{"compound": "NH2 adsorbed on Ru(0001) precovered with 1.3 (EtCp) per nm²", "system": "1.59 nm² cell", "method": "rev-vdW-DF2", "d_min(N–Ru), adsorbate N to surface Ru [Å]": 2.11, "length of the N–H bond in the adsorbed state [Å]": 1.02}